Computed values

According to r²SCAN (on a learned potential's structures, which DFT didn't relax again where its forces were small, with any size correction from that potential's own relaxations), Y2Ca5O8 (space group Immm, no. 71) (ion: Cu, by: interstitial, directions: 1) has a copper interstitial migration energy along the most favorable pathway of 4.15 eV. At the r²SCAN (on a learned potential's structures, which DFT didn't relax again where its forces were small, with any size correction from that potential's own relaxations) level, GaAl3O6 (space group Pc) (remark: here with no correction for the supercell's size) shows a copper interstitial migration energy along the most favorable pathway of 1.38 eV. According to r²SCAN+U (on a learned potential's structures, which DFT didn't relax again where its forces were small, with any size correction from that potential's own relaxations), Al2Ni6O9 (space group P-31m, no. 162) (ion: Cu, by: interstitial, directions: 1) has a copper interstitial migration energy along the most favorable pathway of 3.99 eV. At the r²SCAN (on a learned potential's structures, which DFT didn't relax again where its forces were small, with any size correction from that potential's own relaxations) level, Al2O3 (space group Pbcn) (ion: Cu, by: interstitial, directions: 1) shows a copper interstitial migration energy along the most favorable pathway of 0.45 eV. At the r²SCAN (on a learned potential's structures, which DFT didn't relax again where its forces were small, with any size correction from that potential's own relaxations) level, BeB2O4 (space group P1, no. 1) (ion: Cu, by: interstitial, directions: 1) (remark: here with no correction for the supercell's size) shows a copper interstitial migration energy along the most favorable pathway of 4.51 eV. At the r²SCAN (on a learned potential's structures, which DFT didn't relax again where its forces were small, with any size correction from that potential's own relaxations) level, ordered Ga1.5Al0.5O3 (space group R3, no. 146) shows a copper interstitial migration energy along the most favorable pathway of 1.17 eV. According to r²SCAN (on a learned potential's structures, which DFT didn't relax again where its forces were small, with any size correction from that potential's own relaxations), CdCa3SrO5 (space group Immm, no. 71) (ion: Cu, by: interstitial, directions: 1) has a copper interstitial migration energy along the most favorable pathway of 3.11 eV. At the r²SCAN (on a learned potential's structures, which DFT didn't relax again where its forces were small, with any size correction from that potential's own relaxations) level, beta-TiAl2O5 (space group Cmcm, no. 63) (ion: Cu, by: interstitial, directions: 1) shows a copper interstitial migration energy along the most favorable pathway of 1.25 eV. At the r²SCAN (on a learned potential's structures, which DFT didn't relax again where its forces were small, with any size correction from that potential's own relaxations) level, 4H-SiC shows a copper interstitial migration energy along the most favorable pathway of 1.65 eV. At the r²SCAN (on a learned potential's structures, which DFT didn't relax again where its forces were small, with any size correction from that potential's own relaxations) level, ThNpO4 (space group Fd-3m) (ion: Cu, by: interstitial, directions: 1) shows a copper interstitial migration energy along the most favorable pathway of 2.54 eV. According to r²SCAN+U (on a learned potential's structures, which DFT didn't relax again where its forces were small, with any size correction from that potential's own relaxations), V2Mg15O18 (space group C2, no. 5) has a copper interstitial migration energy along the most favorable pathway of 2.46 eV. According to r²SCAN+U (on a learned potential's structures, which DFT didn't relax again where its forces were small, with any size correction from that potential's own relaxations), Al2Ni7O10 (space group P-1, no. 2) (ion: Cu, by: interstitial, directions: 1) has a copper interstitial migration energy along the most favorable pathway of 4.88 eV. According to r²SCAN (on a learned potential's structures, which DFT didn't relax again where its forces were small, with any size correction from that potential's own relaxations), VAlO4 (space group P-1, no. 2) has a copper interstitial migration energy along the most favorable pathway of 1.37 eV.